Simulation summary

half-Heusler ScAuSn (F-43m, no. 216), at a pressure of 1.5 GPa by PBE0 -> calculated band gap 1.00 eV
tin selenide (Sn2Se3) (C2/m, no. 12) by HSE06 -> calculated band gap 0.00 eV
titanium tin platinum sulfide (TiSnPtS6) (R3, no. 146), (0001)-plane biaxial strain: -2.4% by HSEsol+SOC -> calculated band gap 1.54 eV
sodium gold fluoride (NaAuF4) (I4/mcm, no. 140) by HSE06 -> calculated band gap 4.45 eV
intermetallic YNiGa2 (R-3m, no. 166) by HSE06 -> calculated band gap 0.00 eV
CdZn3S3Te (P3m1), at 2 GPa by DD-RSH-CAM -> calculated band gap 1.59 eV
palladium nickel germanide (PdNiGe) (P4/nmm, no. 129) by HSE06 -> calculated band gap 0.00 eV
AgCuSn2 (P4/mmm) by LDA -> calculated band gap 0.00 eV